Computed values

Crystal, Space group, System, Method, Second-order elastic constant C44 [GPa], Hill-averaged Poisson ratio, "Speed of sound (longitudinal, polycrystalline) [km/s]", Polycrystalline shear wave velocity [km/s], Debye temperature (elastic) [K], lab value
zirconium(III) nitride, Fm-3m, on the lattice of TiN, PBEsol, 126.4, 0.330, 10.37, 5.230, 830.5, "unstrained ZrN (B1, Fm-3m): Debye temperature 515 K (calorimetric, computed per mole of metal atoms only, low-temperature specific heat)"